Calculated properties

compound & symmetry & system & functional & remark & WF [eV] & observed \\
\hline
LaY & R3m & (11-20) face, t_film = 7.4 Å & PBE & - & 2.82 & - \\
NbSTe & R3m & sheet, 1 layer & PBE+D3(BJ) & doubtful & 4.90 & - \\
Si2TiZr & - & film with its surfaces parallel to the (100) planes, ~8 Å thick, indexed on the ordered crystal's axes, outermost Ti replaced by Ni & PBE & - & 4.06 & - \\
ε-iron monosilicide & P213 & (001) face, t_film = 11.1 Å & PBEsol & doubtful & 4.65 & - \\
Heusler InMnNi2 & - & (110) face, t_film = 4.3 Å & PBE & - & 4.33 & - \\
L10 PdPt & - & (101) face, t_film = 11.4 Å & WC & - & 5.54 & - \\
NbP2Ta & P-6m2 & (11-20) face, t_film = 6.6 Å & r2SCAN & - & 4.12 & - \\
simple cubic germanium & - & (111) face, t_film = 7.7 Å & PBEsol & - & 4.69 & Ge (Fd-3m): work function 4.8 eV (single crystal, (111) face, p-type) \\
AgSe & - & film with its surfaces parallel to the (110) planes, approx. thickness 10 Å, Br instead of the outermost Se & PBEsol & - & 5.90 & - \\
β-FeB & Pnma & (001) surface, 4.0 Å film & PBE & - & 4.74 & FeB (Pnma): work function 3.6 eV \\
Au & Fm-3m & (111) surface, 14.2 Å film & r2SCAN & doubtful & 5.13 & work function 5.33 eV (single crystal, (111) face, recommended from several methods) \\
HfSe6Sr & - & two-dimensional (2D) nanosheet & PBE & doubtful & 4.78 & - \\
orthorhombic platinum monogermanide & - & (001) face, t_film = 12.1 Å & optB88-vdW & - & 4.77 & - \\
IrAl & - & (110) film, about 11 Å thick, with Ga for the outermost Al & PBEsol & - & 5.07 & - \\
GeSSe5Sn2 & - & Sb on the Sn site (next to 2 S and 4 Se) in a sheet, substitution level 1/6 & PBEsol & doubtful & 5.62 & - \\
marcasite-type ruthenium diantimonide & - & (100) face, t_film = 9.0 Å & HSEsol & - & 4.88 & - \\